We ran r²SCAN on an O atom (neighbours Zn at 1.86 Å (which has 4 O), In at 2.11 Å (5 O), In at 2.17 Å (3 O); 2.92 Å from the defect) at an O vacancy holding one H (charge -1; as H on metal; the missing O was bonded to 2 In, 1 Ga and 1 Zn; nearest metals Zn at 2.1 Å, Ga at 2.2 Å, In at 2.6 Å, Ga at 3.2 Å and In at 3.2 Å) in underdense amorphous InGaZnO4 of density 4.75 g/cm³ (remark: not checked against measurements; a learned potential made the glass; it may ionize in a larger cell; metals trap two of the electrons, and in HSE06 such forms are almost never as stable as charge +1; includes a lasting rearrangement of the glass; without the cell's charged background, about 0.2 eV higher per unit of positive charge; with the core hole its sign may differ) and found that its O 1s binding energy shift in the initial-state approximation, relative to the O mean in the pristine film is -1.06 eV and its initial-state O 1s core-level binding energy shift relative to the same atom in the defect-free structure is -0.48 eV.